Computed values

Compound & Symmetry & Method & Result \\
\hline
tetragonal Cu$_{3}$SbTe$_{4}$ & I-42m & r2SCAN+rVV10 & electronic DOS at the Fermi energy 0.25 per eV per atom \\
tetragonal La$_{9}$Mg$_{2}$In & P4/mmm & r2SCAN & magnetic moment per atom 0.00 μB per atom \\